r2SCAN+U predicts that NaTl2PuCl6 [P2_1/c] has a m(Pu) of 4.71 μ_B. r2SCAN gives NiRh18Zn10B8 [P4/mbm] a m(Ni) of 1.06 μ_B. r2SCAN predicts that BaNiHfS3 [P21/m] has a m(Ni) of 0.10 μ_B. r2SCAN+U+rVV10 gives TlCoAsCl6 [P312] a m(Co) of 2.67 μ_B and a m(Cl) of 0.03 μ_B. r2SCAN+U predicts that Ba3FeF9 [Pnma] has a m(Fe) of 4.05 μ_B. r2SCAN predicts that Co3PtN [Pm-3m] has a m(Co) of 1.70 μ_B, a m(Pt) of 0.30 μ_B and a m(N) of 0.14 μ_B. r2SCAN gives Nb3WFe8 [P3m1] a m(W) of 0.26 μ_B. r2SCAN+U gives CuRhO3 [Cmmm] a m(Rh) of -0.27 μ_B. r2SCAN+U gives Ag7CrF12 [R-3] a m(Cr) of 2.35 μ_B. r2SCAN+U gives Na3Mg2FeO6 [C2/m] a m(Fe) of 2.89 μ_B. r2SCAN+U+rVV10 predicts that TlCuMn2Cl8 [P-3] has a m(Cu) of -0.71 μ_B and a m(Mn) of 4.16 μ_B. r2SCAN+U gives YFeCrO5 [P2_1/c] a m(Fe) of 3.82 μ_B and a m(Cr) of -1.62 μ_B. r2SCAN+U+rVV10 predicts that TlBaFe2Cl8 [C2/m] has a m(Fe) of 3.71 μ_B. r2SCAN+rVV10 predicts that Na3Bi2CrSe6 [C2/m] has a m(Cr) of 2.97 μ_B. r2SCAN gives CeSF [P4/nmm] a m(Ce) of 0.96 μ_B. r2SCAN gives VFeAl [I4mm] a m(V) of -0.81 μ_B and a m(Fe) of 1.76 μ_B.